{"compound": "La3BiSe6", "space_group": "Cmc21", "method": "DFT (r2SCAN)", "highest piezoelectric coupling k² for thickness-longitudinal vibration [%]": 5.51, "maximum longitudinal piezoelectric coefficient d_33 [pC/N]": 13.4, "maximum longitudinal piezoelectric constant e_33 [C m⁻²]": 1.01, "max. clamped-film piezoelectric constant e31,f [C m⁻²]": 0.43, "piezoelectric voltage coefficient g_33 along the direction of its maximum [mV m/N]": 61.0, "maximum piezoelectric energy-harvesting FOM (e31,f)²/(ε_0ε_r) [GPa]": 1.3}